Simulation summary

Calculations on a bismuth-for-silicon substitution (Bi_Si) in antifluorite magnesium silicide (1 out of 16) with DFT (PBEsol) (remark: doubtful) yield an energy of substitution of -0.04 eV.
With MACE-MPA-0 (machine-learned potential), we obtain for MnPd4Cu3Ni (Fmm2, no. 42) a V/N of 13.7 A^3/atom.
With HSE06 hybrid DFT, we obtain for S substituting for O (next to 1 Cd, 3 Na and 2 Sn) in Na2CdSnO4 (P2/m) (1 in 16) a theoretical largest energy gap near the Fermi level of 2.765 eV and a theoretical energy gap between occupied and unoccupied states of 2.765 eV.
Calculations on MgCd2Hg2Te5 (Imm2, no. 44) with r2SCAN meta-GGA yield a V/N of 35.0 A^3/atom.